{"formula": "NbPd5Cu2", "sg": "I4/mmm", "xc": "r²SCAN", "ε1 at 633 nm": -4.3, "dielectric loss factor ε″ at 633 nm wavelength": 31}